At the DFT-PBEsol level, CaPb2Te3 in C2/m shows an atomic volume of 32.9 Å³/atom.